Simulation summary

Within r2SCAN, the Σ41 (910)[001] symmetric tilt grain boundary in bcc Ta (remark: a lower structure may exist) is found to have a smallest distance between two Ta atoms of 2.65 Å.